First-principles data

HSE06 gives a neutral vanadium-on-Si antisite defect (next to 5 Si, 2 Ti and 3 V) in Ti2VSi6 [C222] (36-atom cell, from the pure elements) (remark: doubtful: it includes the strain energy of another functional's geometry) an E_f of 1.3 eV.
r²SCAN gives a Zn-for-Al substitution (ZnAl) in InGaAl2P4 [I-42m] (1 in 16) an a-axis lattice constant of 5.579 Å, a c of 11.11 Å, a mean distance between the dopant and its 4 nearest neighbours of 2.376 Å and a relative change in mean atomic volume of -0.074 %.
PET-OMAD-S (machine-learned potential) predicts that a Sn-for-Ga substitution (SnGa) in LiIrGa2 [Fm-3m] (1 in 16) has a ΔE_sub of 0.6 eV.
optB88-vdW predicts that CsHgFCl2(010) [P21/m] (6.7 Å film) (remark: doubtful: the cells may differ in a second way, such as a distortion that only some of them made, so their differences needn't come from the stated change) has a CBM depth below vacuum of 3.5 eV.
PBEsol gives MgCdAgInS4 [Cm] a bulk elastic modulus of 58 GPa.
LDA gives Cd4Se3S [P-43m] (remark: doubtful: it includes the strain energy of another functional's geometry) an energy of mixing ΔE_mix (reference states: CdS and CdSe, both in space group F-43m) of 4.241 meV per atom.
r²SCAN gives a neutral Ga-on-S antisite (5-fold site) in Ag3GaBi3S8 [R-3m] (30-atom cell, from the pure elements) an E_f of 0.8 eV.
r2SCAN+SOC predicts that KYTe2 [R-3m] has a volume per atom of 36 Å3/atom.
HSE06 gives AuIn8(110) [I4/mmm] (13.9 Å film) (remark: doubtful: it includes the strain energy of another functional's geometry) a surface formation energy of 0.3 J m⁻².
HSE06 gives ZrCuGe [Pnma] a mean density of states in a window of roughly ±0.4 eV centred on EF of 0.332 states/eV per atom.
PBEsol predicts that an Ag-for-Ti substitution (AgTi) in h-TiAl2 (8.33% Ag) has a mean density of states in a window of roughly ±0.4 eV centred on EF of 0.494 states/eV per atom.
r2SCAN+rVV10 predicts that LiZrRhSn(110) [F-43m] (9.0 Å film) (remark: doubtful: it includes the strain energy of another functional's geometry) has a surface formation energy of 1.8 J m⁻².
HSE06 predicts that a Ni-for-Pt substitution (NiPt) in PtAl8 [I4/mmm] (1 in 8) has a mean density of states in a window of roughly ±0.4 eV centred on EF of 0.340 states/eV per atom.
HSE06 predicts that LaPdZn [Pnma] has a mean density of states in a window of roughly ±0.4 eV centred on EF of 0.536 states/eV per atom.
r²SCAN gives V5Ru2Fe(100) [I4/mmm] (6.2 Å film) a mean density of states in a window of roughly ±0.2 eV centred on EF of 1.034 states/eV per atom.
BEEF-vdW gives an Y-for-Ca substitution (YCa) in Ca2RuIr3Si4 [P-4m2] (1 in 8) (remark: doubtful: it includes the strain energy of another functional's geometry) a ΔE_sub of -0.9 eV.
HSE06 predicts that a neutral Ir-on-Ga antisite defect (IrGa) in Sc3Ir2Ga3 [P31m] (24-atom cell, from the pure elements) (remark: doubtful: it includes the strain energy of another functional's geometry) has an E_f of -0.1 eV.
r²SCAN predicts that a Si-for-As substitution (SiAs) (site 1 of 2) in CaAsSe3 [P1] (1 in 6) has a total spin magnetic moment of the cell of 0.999 Bohr magnetons and a largest single-site spin moment (m_max) of 0.196 Bohr magnetons.
r2SCAN+SOC predicts that Hf3Ru2Pd(110) [P4/mmm] (9.0 Å film) (remark: doubtful: it includes the strain energy of another functional's geometry) has a surface formation energy of 2.0 J m⁻².
HSE06 predicts that a Bi-for-Te substitution (BiTe) (site 1 of 2) in Zn8S3Se3Te2 [P3m1] (1 in 6) has a calculated largest energy gap near the Fermi level of 0.309 eV and a calculated ε(lowest unoccupied) − ε(highest occupied) of 0.000 eV.
r²SCAN gives a neutral La vacancy (VLa) (8-fold site) in La3In3Ga [P-1] (28-atom cell) a mean density of states in a window of roughly ±0.4 eV centred on EF of 0.768 states/eV per atom.
r²SCAN predicts that CaMg6In4 [P-6m2] has a mean density of states in a window of roughly ±0.4 eV centred on EF of 0.338 states/eV per atom.
PBEsol gives a neutral H interstitial in KSrRhH6 [F-43m] (36-atom cell, from the pure elements) an E_f of 1.3 eV.
optB86b-vdW predicts that Co6Pd [R-3m] has a mean density of states in a window of roughly ±0.4 eV centred on EF of 1.116 states/eV per atom, a spin polarization P close to the Fermi level of -61.50 % and a largest single-site spin moment (m_max) of 1.693 Bohr magnetons.